First-principles data

Ni8RuRh2 (C2/m) by DFT-r2SCAN → ωp 4.02 eV, Fermi-surface rms average of vF 2.66 ×10⁵ m/s, ρλ 10.1 ×10⁻¹⁶ Ω m², smallest principal plasma frequency 3.87 eV, largest principal plasma frequency 4.21 eV, ρ0λ along the best axis 9.04 ×10⁻¹⁶ Ω m²
KNa3Br4 (Cmmm, orthorhombic) by r2SCAN+rVV10 → hole eff. mass (a direction) 2.8 m0, effective mass of holes in the c direction 3.0 m0, b-axis hole effective mass 3.0 m0
CaLaBi (I4/mmm, tetragonal) by r2SCAN+rVV10 → C11 66.3 GPa, C12 12.6 GPa, C13 26.5 GPa, C33 96.0 GPa, C44 28.5 GPa, C66 27.5 GPa
Fe2InO4 (C2/m, monoclinic) by r2SCAN+U → n(O 2p) per atom summed over filled states 5.1, centroid of the occupied O 2p PDOS (EF = 0) -5.16 eV
C10H9ClN2O (P-1, triclinic) by r2SCAN+rVV10 → electron effective mass m* 3.30 m0
Pd3Pt4Ag2 (P3m1) by DFT-r2SCAN → 4d-projected local density of states at the Fermi level per eV per palladium atom 1.20, 5d-projected local density of states at the Fermi level per eV per platinum atom 1.16, 4d-projected local density of states at the Fermi level per eV per silver atom 0.050
YVMnSi2 (I-4m2, tetragonal) by DFT-r2SCAN → 450 nm reflectance 46 %, 550 nm reflectance 51 %, 633 nm reflectance 51 %, 650 nm reflectance 51 %
Rb2CaHgBr6 (P21/c) by r2SCAN+rVV10 → magnitude of the Ca quadrupole coupling constant 0.396 MHz, highest nuclear quadrupole resonance frequency of calcium 0.079 MHz